CeSiO [R-3m], (10-14) surface; r2SCAN meta-GGA; workfunction 3.47 eV
VSe2 [P63/mmc]; rev-vdW-DF2 (remark: the magnetic order is undecided); maximum local moment m_max 0.75 Bohr magnetons; magnetization 0.00 T; modulus of the electron spin polarization P(EF) 0.00 %; energy by which FM order is favored over the best competing order -1 meV per magnetic atom